Calculated properties

(100)-oriented Ca2Pd2Bi surface (C2/c, No. 15), 9.7 Å thick film by DFT (PBEsol) -> surface energy γ 0.85 J/m²
AlB2P2As (P2_1, No. 4), neutral vacant P site (VP) (next to 4 B), 48-atom supercell, referenced to the pure elements by DFT (LDA) (remark: doubtful: it includes the strain energy of another functional's geometry) -> E_f 4.85 eV
MgSc2GeO6 (R3) by CAM-B3LYP -> theoretical widest band gap in the vicinity of the Fermi level 9.511 eV, theoretical HOMO-LUMO energy gap ΔE_HL 9.511 eV
(11-20)-oriented CoPd2Ni surface (R3m, No. 160), 5.3 Å thick film by DFT (LDA) -> work function 4.79 eV